Calculated properties

binary-encounter-Bethe (BEB) theory on G0W0 levels//ωB97X-D3(BJ) predicts that gaseous CHI (name: iodomethylene) (remark: not checked against measurements; a ground state's spin is unsure) has a total ionization cross section at an incident electron energy of 70 eV of 7.82 Å², a total ionization cross section at an incident electron energy of 100 eV of 7.25 Å², a total ionization cross section at an incident electron energy of 200 eV of 5.38 Å², a total ionization cross section at an incident electron energy of 500 eV of 2.99 Å² and a total ionization cross section at an incident electron energy of 1000 eV of 1.77 Å².
HSE gives an O atom (bonded to 3 Al at 1.71 to 1.89 Å; 1.8 Å into the amorphous Al2O3 from the interface) in a stack of Al2O3/Ga-terminated GaSb(001) (remark: one small model of the interface) an oxygen partial atomic charge (IAO scheme, ground state) of -0.89 e.
rev-vdW-DF2 with HSE06 band edges gives the Pb_Nb defect in trigonal lithium niobate (with the pure elements as reservoirs) (remark: not checked against measurements) a formation energy ΔEf with the Fermi level at the center of the bandgap of 7.70 eV and a preferred defect charge q with the electron chemical potential at mid-gap of -1 e.
PBEsol on r²SCAN+rVV10 geometries gives the short-circuited Rh/o-Hf0.5Zr0.5O2/Rh heterostructure (polar Pca2_1 phase, all layers (111)-oriented) (6 cation planes thick, ordered alloy, fcc Rh strained to fit the film, abrupt single-domain model, polarization counted from cubic fluorite, with 1/2 N added for each outermost cation at its top interface, polarized away from the top interface) (remark: not checked against measurements) an electron barrier shift ΔΦe at the upper interface (nonstoichiometric minus stoichiometric) of 0.55 eV.
ωB97M-V with measured sublimation enthalpies and rev-vdW-DF2's formation energy of the solid gives the reaction NiCp2(g) + 5 AlH3(N(CH3)3)(g) → NiAl3(s) + 2 AlCp(g) + 5 N(CH3)3(g) + 15/2 H2(g) (remark: this method missed its lab check) a reaction enthalpy ΔH at T = 298 K of -0.45 eV.
rev-vdW-DF2 gives the reaction ScCp2Cl(g) + 19/4 [AlH(CH3)2]2(g) → Al3Sc(s) + 2 AlCp(g) + 7/2 Al(CH3)3(g) + AlCl(g) + 1/2 H2(g) + 17/2 CH4(g) (remark: this method missed its lab check, putting depositions too far uphill) a ΔE_elec of reaction of 1.63 eV, a free energy change of the reaction at 200 °C, 1 bar of each gas of -3.84 eV, a free energy change of the reaction at 300 °C, 1 bar of each gas of -5.02 eV and a free energy change of the reaction at 400 °C, 1 bar of each gas of -6.16 eV.
PBEsol on r²SCAN geometries predicts that calcium diffusion by exchange with a vacancy in iridium oxide in No. 136 (on Ir's site, paired with a vacancy of Ir) (remark: not checked against measurements; a structure wasn't relaxed in its final electronic state) has an impurity–vacancy binding energy (positive if attractive) of 0.06 eV.
r²SCAN predicts that an O atom (bonded to 4 Ga; 2.71 Å from the defect) at an O vacancy (charge 0; the missing O was bonded to 1 In and 2 Ga; nearest metals Ga at 1.6 Å, In at 1.7 Å, Ga at 1.9 Å, Ga at 3.0 Å and Ga at 3.4 Å) in amorphous In-Ga-O with In:Ga = 1:2 (remark: not checked against measurements; a learned potential made the glass; with the core hole its sign may differ) has an O 1s binding energy shift in the initial-state approximation, relative to the O mean in the pristine film of 0.53 eV and a ΔEB(O 1s, initial state) with respect to the same site in the defect-free cell of 0.01 eV.